r2SCAN run on amorphous oxide with a metal composition of In:Ga:Zn = 3:1:2, O atom (bonded to 2 Ga and 1 Zn; to 1 In and 2 Ga without the defect; 4.00 Å from the defect) at interstitial H (charge +1; as a hydroxyl; nearest metals Zn at 2.3 Å, Zn at 2.4 Å, In at 2.6 Å, In at 2.6 Å and In at 2.8 Å) (remark: such values missed their lab check; a learned potential made the glass) finished: quadrupole coupling C_Q of ¹⁷O = 4.19 MHz, field-gradient asymmetry η = 0.65
HSE06 on r²SCAN geometries run on amorphous oxide with a metal composition of In:Ga:Zn = 10:1:1, O atom (bonded to 4 In at 2.16 to 2.41 Å), melt-quench model no. 2, without defects (remark: such values missed their lab check; a learned potential made the glass) finished: quadrupole coupling C_Q of ¹⁷O = -1.48 MHz
LAK on r²SCAN geometries run on amorphous Ga-Zn oxide (Ga:Zn = 1:2), O atom (bonded to 4 Zn; 3.75 Å from the defect) at interstitial H (charge +1; as a hydroxyl; nearest metals Zn at 2.3 Å, Zn at 2.4 Å, Ga at 2.5 Å, Zn at 2.5 Å and Zn at 2.6 Å) (remark: such values missed their lab check; a learned potential made the glass) finished: quadrupole coupling C_Q of ¹⁷O = 4.26 MHz
r2SCAN run on amorphous form of InGaZnO₄, O atom (bonded to 1 In, 1 Ga and 1 Zn; to 1 In, 2 Ga and 1 Zn without the defect; 2.34 Å from the defect) at an O vacancy (charge +2; the missing O was bonded to 1 In, 1 Ga and 1 Zn; nearest metals In at 2.2 Å, Ga at 2.4 Å, Zn at 2.7 Å, Zn at 2.8 Å and In at 3.2 Å) (remark: such values missed their lab check; a learned potential made the glass) finished: quadrupole coupling C_Q of ¹⁷O = 6.07 MHz, field-gradient asymmetry η = 0.32
r2SCAN run on amorphous form of In₂O₃, O atom (bonded to 3 In at 2.05 to 2.15 Å), melt-quench model no. 2, without defects (remark: such values missed their lab check; a learned potential made the glass) finished: quadrupole coupling C_Q of ¹⁷O = -3.76 MHz, field-gradient asymmetry η = 0.85
HSE06 on r²SCAN geometries run on amorphous indium-zinc oxide (1:1 In:Zn), O atom (bonded to 2 In and 2 Zn; 2.72 Å from the defect) at an O vacancy holding two H (charge +2; as one H on metal and a hydroxyl; the missing O was bonded to 2 In and 1 Zn; nearest metals Zn at 1.9 Å, In at 2.0 Å, In at 2.3 Å, In at 3.2 Å and In at 3.4 Å) (remark: such values missed their lab check; a learned potential made the glass; the sign means little, as η is near 1) finished: quadrupole coupling C_Q of ¹⁷O = 0.83 MHz
r2SCAN run on amorphous In-Ga-Zn oxide (In:Ga:Zn = 2:2:1), O atom (bonded to 1 In, 2 Ga and 1 Zn at 1.88 to 2.55 Å), defect-free, quenched sample 7 (remark: such values missed their lab check; a learned potential made the glass) finished: quadrupole coupling C_Q of ¹⁷O = 2.94 MHz, field-gradient asymmetry η = 0.41
HSE06 on r²SCAN geometries run on amorphous gallium-zinc oxide (1:1 Ga:Zn), O atom (bonded to 2 Ga and 1 Zn at 1.82 to 1.96 Å), melt-quench model no. 1, without defects (remark: such values missed their lab check; a learned potential made the glass) finished: quadrupole coupling C_Q of ¹⁷O = 5.79 MHz